First-principles data

With DFT-PBEsol, we obtain for ordered Hg₀.₁₂₅Zn₀.₈₇₅S₀.₇₅Te₀.₂₅ (space group P3m1, no. 156) (under biaxial strain of +3% in the (0001) plane) a softest optical mode frequency at q = 0 (negative if unstable) of 21.87 1/cm, a mean phonon thermal conductivity κph at a temperature of 300 K of 3.224 W m-1 K-1, a κL (⊥ c, 300 K) of 3.842 W m-1 K-1 and an orientation-averaged phonon thermal conductivity at 300 K for isotopically pure material of 3.288 W m-1 K-1.

Calculations on YScSn₂ (space group Amm2, no. 38) with DFT-PBEsol yield an electronic density of states near the Fermi level (within about 0.2 eV) of 0.581 states/eV per atom, a mean carrier speed at the Fermi energy of 4.300 10⁵ m/s, a VRH shear modulus G of 34.28 GPa, a Hill Young's modulus EH of 89.05 GPa, a νH of 0.299 and an isotropic aggregate VP of 4.394 km/s.

Calculations on Mo₂BSi (space group P6₃/mmc, no. 194) (in the unit cell of Mo₂BGe) with r²SCAN+SOC yield an electronic density of states near the Fermi level (within about 0.2 eV) of 0.492 states/eV per atom.

Calculations on tetragonal MoO₂ (under +2.4% shear between [110] and [001]) with DFT-PBEsol yield a magnetic moment per atom of 0.6 μB per atom.